Computed values

a shorted capacitor of polar (Pca21) ZrO2 (001) between W(110) electrodes, 8 cation planes thick, bcc W strained to fit the film, abrupt single-domain model, polarization counted from cubic fluorite, with 1 O added for each outermost cation at its top interface, polarized away from the top interface, at the interface that the polarization points away from by r2SCAN+rVV10 (remark: not checked against measurements) -> density of atomic contacts across the interface between film-side O and electrode-side W 32.5 per nm², length of the shortest contact between oxygen in the film and tungsten in the electrode 1.95 angstrom, average O–W contact length (O in the film, W in the electrode) 2.10 angstrom, density of atomic contacts across the interface between film-side Zr and electrode-side W 21.3 per nm², length of the shortest contact between zirconium in the film and tungsten in the electrode 3.17 angstrom, average Zr–W contact length (Zr in the film, W in the electrode) 3.56 angstrom